Calculated properties

(010)-oriented GePdPtSi surface in P2₁/m, 5.4 Å film
functional: RPBE
work function: 4.43 eV

AsSSbTe₂, Sb_Te[0] defect (3-fold site) in a sheet, under +1.6% of biaxial strain in its plane, 35-atom cell
functional: DFT (PBE)
remark: doubtful
work function: 5.70 eV

(112̄0)-oriented C₄Si₃Ti surface in P3m1, 4.7 Å film
functional: AM05
work function: 4.38 eV

(010)-oriented ordered Hf₀.₇₅Zr₀.₂₅N surface in C2/m, 4.8 Å film
functional: DFT (LDA)
work function: 3.41 eV

(100)-oriented ordered Mo₀.₅W₀.₅Si₂ surface in Cmmm, 9.0 Å film
functional: DFT (PBEsol)
work function: 4.37 eV

HfTaC2 in R-3m, (11-20) surface, 8.0 Å film
functional: DFT (PBE)
work function: 3.69 eV

CrS₃Sb in P3m1, 2D sheet, 2 layers
functional: DFT (LDA)
remark: doubtful
work function: 5.30 eV

(101̄0)-oriented NZr surface in P6₃/mmc, 5.5 Å film
functional: DFT (PBE)
work function: 3.29 eV
experimental value: NZr (Fm-3m): work function 3.9 eV

(101̄0)-oriented InN₃Sc₂ surface in P3̄m1, 5.6 Å film
functional: DFT (r2SCAN)
work function: 2.79 eV

CFe₃, film with its surfaces parallel to the (100) planes, about 8 Å thick
functional: revPBE
work function: 3.54 eV

(100)-oriented GeNiPdSi surface in Pmn2₁, 5.2 Å film
functional: DFT (PBE)
work function: 4.46 eV

(001)-oriented C₃Ta₂Ti surface in Immm, 14.1 Å film
functional: DFT (PBE)
work function: 4.02 eV

(112̄0)-oriented N₂TaW surface in P6̄m2, 4.4 Å film
functional: DFT (LDA)
work function: 4.07 eV

(111)-oriented L12 FePd₃ surface, 4.4 Å film
functional: DFT (PBEsol)
work function: 5.14 eV

(112̄0)-oriented MoN₂Ru surface in P6₃/mmc, 5.7 Å film
functional: optB88-vdW
work function: 4.76 eV

(010)-oriented ordered NiGe₀.₅Si₀.₅ surface in P2₁/m, 5.1 Å film
functional: DFT (PBE)
work function: 4.57 eV